DFT results

With HSE06, we obtain for a neutral copper vacancy defect in Sr$_2$Cu$_3$Al$_6$ (P31m) (supercell size: 33 atoms) a density of states within about 0.4 eV of the Fermi level of 0.352 states/eV per atom.

With r2SCAN+SOC, we obtain for Pt$_3$S$_2$Se$_2$Te$_2$ (P3m1) a density of states within about 0.4 eV of the Fermi level of 0.312 states/eV per atom.